[PBEsol on HSE06 geometries] 4H-SiC in P63mc, B on C's site next to B on C's site, 4H polytype, charge +1, spin 1/2, on the quasi-cubic site of C and the quasi-cubic site of C, about C1 symmetry, nucleus: C with 4 Si at 1.84 to 1.91 Å, 3.12 Å from the atom with the most spin (remark: probably depends on the cell's size): isotropic ¹³C hyperfine coupling a = 2.96 MHz, axial ¹³C hyperfine coupling b (A∥ = a + 2b) = 4.69 MHz, net spin on the atom (in its Voronoi cell) = 0.041 electrons